Simulation summary

With r2SCAN, we obtain for W substituting for Si in Ti5Si3 [P63/mcm] (1 in 12) a lattice constant a of 7.471 Å, a lattice constant c of 5.136 Å, a mean distance from the doped site to its 11 nearest neighbours of 2.711 Å and a change in volume per atom of 1.171 %.